Computed values

## Pt4Pd (space group R-3m), biaxial ε∥ = +0.8%, (0001) plane
EAM (force field) results
E_strained − E_unstrained: 2.034 meV/atom
average of the two in-plane principal stresses (tension taken as positive): 2.649 GPa

## SnGeSi4O12 (space group C2), -1% biaxial strain in the (001) plane
PET-OMat-S (machine-learned potential) results
E_strained − E_unstrained: 0.852 meV/atom
average of the two in-plane principal stresses (tension taken as positive): -0.946 GPa

## ScIn2GaO6 (space group R3), -1.5% biaxial strain in the (0001) plane
DFT-PBE results
E_strained − E_unstrained: 6.085 meV/atom
average of the two in-plane principal stresses (tension taken as positive): -5.203 GPa

## NbMoCu3Al3 (space group Pm), +3% [100]/[010] shear strain
PET-MAD-S 1.6 (machine-learned potential) results
E_strained − E_unstrained: 4.645 meV/atom
τ: 3.566 GPa

## HfRhGe (space group P-62m), biaxial ε∥ = +1%, (0001) plane
SevenNet-0 (machine-learned potential) results
E_strained − E_unstrained: 1.479 meV/atom
average of the two in-plane principal stresses (tension taken as positive): 1.381 GPa

## Si3H, atomically thin sheet, ε_biax = -1% in plane
DFT (LDA) results
E_strained − E_unstrained: 2.452 meV/atom
mean in-plane 2D stress (positive = tensile): -2.296 N/m

## Fe3NiN (space group Pm-3m), +1.5% uniaxial strain along [110]
DFT (LDA) results
remark: doubtful: it includes the strain energy of another functional's geometry
E_strained − E_unstrained: 6.415 meV/atom

## ordered Hf0.5Zr0.5O2 (space group P-4m2), uniaxial [110] strain of +3%
vdW-DF2 results
E_strained − E_unstrained: 12.07 meV/atom
tension-positive uniaxial stress: 10.57 GPa

## orthorhombic tungsten hemicarbide, uniaxial [001] strain of +0.8%
PET-MAD-S 1.6 (machine-learned potential) results
E_strained − E_unstrained: 0.585 meV/atom
tension-positive uniaxial stress: 1.919 GPa

## δ2-molybdenum mononitride, uniaxial [0001] strain of +1.5%
DFT (LDA) results
remark: doubtful
E_strained − E_unstrained: 4.691 meV/atom

## InAlO3 (space group R3m), -1% biaxial strain in the (11-20) plane
DFT-PBEsol results
E_strained − E_unstrained: 2.276 meV/atom
average of the two in-plane principal stresses (tension taken as positive): -3.069 GPa

## ordered In0.5Ga0.5P (space group P3m1), biaxial ε∥ = -0.8%, (0001) plane
PBE+D3 results
E_strained − E_unstrained: 1.416 meV/atom
average of the two in-plane principal stresses (tension taken as positive): -1.235 GPa

## Nb2CN (space group P4/nmm), uniaxial [001] strain of +1.5%
PET-MAD-S 1.6 (machine-learned potential) results
E_strained − E_unstrained: 3.509 meV/atom
tension-positive uniaxial stress: 6.546 GPa

## Ag6InSn (space group P4/mmm), uniaxial [001] strain of -2%
SevenNet-0 (machine-learned potential) results
E_strained − E_unstrained: 0.752 meV/atom
tension-positive uniaxial stress: -0.610 GPa

## Ge2Bi2Te5 (space group Cm), uniaxial [010] strain of -1%
SevenNet-l3i5 (machine-learned potential) results
E_strained − E_unstrained: 1.033 meV/atom
tension-positive uniaxial stress: -0.997 GPa

## cubic barium zirconium oxide, under uniaxial strain of +2% in the [111] direction, other dimensions fixed
RPBE results
E_strained − E_unstrained: 4.320 meV/atom
tension-positive uniaxial stress: 4.732 GPa

## Cd2SeTe (space group P-4m2), +1% biaxial strain in the (001) plane
optB88-vdW results
E_strained − E_unstrained: 0.706 meV/atom
average of the two in-plane principal stresses (tension taken as positive): 0.337 GPa

## Y3ScCu4 (space group Im-3m), biaxial ε∥ = -3%, (001) plane
DFT (LDA) results
remark: doubtful
E_strained − E_unstrained: 13.60 meV/atom

## TaNbO5 (space group Pmn21), uniaxial [001] strain of -3%
PET-MAD-S 1.6 (machine-learned potential) results
E_strained − E_unstrained: 7.793 meV/atom
tension-positive uniaxial stress: -5.739 GPa

## kesterite Cu2ZnSnSe4 (space group I-4), -2.25% uniaxial strain along [001], other dimensions held
PET-OMAD-S (machine-learned potential) results
E_strained − E_unstrained: 2.957 meV/atom
tension-positive uniaxial stress: -1.890 GPa

## cubic antiperovskite Na3OI, biaxial ε∥ = -2.4%, (001) plane
RPBE results
E_strained − E_unstrained: 4.532 meV/atom
average of the two in-plane principal stresses (tension taken as positive): -1.366 GPa

## HfS2 (space group Fd-3m), -2% biaxial strain in the (111) plane
PET-MAD-S 1.6+D3(BJ) (machine-learned potential) results
E_strained − E_unstrained: 6.721 meV/atom
average of the two in-plane principal stresses (tension taken as positive): -2.480 GPa

## fluorite-type cobalt disilicide, uniaxial [110] strain of +1.5%
GFN1-xTB (tight binding) results
E_strained − E_unstrained: 1.316 meV/atom
tension-positive uniaxial stress: 2.094 GPa

## NaGe2N3 (space group Cmc21), -2.25% uniaxial strain along [010], other dimensions held
r²SCAN+D3(BJ)-ATM results
E_strained − E_unstrained: 5.234 meV/atom
tension-positive uniaxial stress: -6.237 GPa

## Be3ZnO4 (space group I-42m), biaxial ε∥ = +1.5%, (001) plane
r²SCAN+D3(BJ) results
E_strained − E_unstrained: 2.953 meV/atom
average of the two in-plane principal stresses (tension taken as positive): 4.025 GPa

## AuCuSn2 (space group P-3m1), uniaxial [1-100] strain of -1.5%
PET-MAD-S 1.6 (machine-learned potential) results
E_strained − E_unstrained: 0.885 meV/atom
tension-positive uniaxial stress: -0.887 GPa

## KI (potassium iodide) (space group Fm-3m), under uniaxial strain of -1.5% in the [110] direction, other dimensions fixed
DFT-PBEsol results
E_strained − E_unstrained: 0.657 meV/atom
tension-positive uniaxial stress: -0.314 GPa

## ordered Ge0.5Si0.5O2 (space group C2), uniaxial [100] strain of -1.2%
SevenNet-l3i5 (machine-learned potential) results
E_strained − E_unstrained: 0.469 meV/atom
tension-positive uniaxial stress: -0.736 GPa

## α-LiAlO2 (space group R-3m), -1.2% biaxial strain in the (0001) plane
rigid-ion Morse (force field) results
E_strained − E_unstrained: 3.852 meV/atom
average of the two in-plane principal stresses (tension taken as positive): -6.610 GPa

## TiWTe8 (space group P422), biaxial ε∥ = +1.2%, (001) plane
MACE-MPA-0 (machine-learned potential) results
E_strained − E_unstrained: 2.451 meV/atom
average of the two in-plane principal stresses (tension taken as positive): 1.069 GPa

## tetragonal barium metatitanate, biaxial ε∥ = -0.5%, (100) plane
rigid-ion Morse (force field) results
remark: doubtful
E_strained − E_unstrained: 0.423 meV/atom
average of the two in-plane principal stresses (tension taken as positive): -1.053 GPa

## HfZr2TiSi4 (space group Pm), +1% uniaxial strain along [001]
PET-OMat-S (machine-learned potential) results
E_strained − E_unstrained: 1.369 meV/atom
tension-positive uniaxial stress: 2.553 GPa